First-principles data

* am-InGaZnO4, O atom (bonded to 1 In and 2 Ga; 3.88 Å from the defect) at interstitial H (charge +1; as a hydroxyl; nearest metals Ga at 2.4 Å, Zn at 2.5 Å, Zn at 2.7 Å, Zn at 2.8 Å and Ga at 2.9 Å): HSE06 on r2SCAN geometries (remark: such values missed their lab check; a learned potential made the glass; includes a lasting rearrangement of the glass) electric quadrupole coupling constant C_Q of the O-17 nucleus 5.87 MHz